Simulation summary

DFT (r2SCAN) run on In3SiCN3 (space group Pm) finished: mean distance between the indium site and the 4 closest atoms = 2.171 angstrom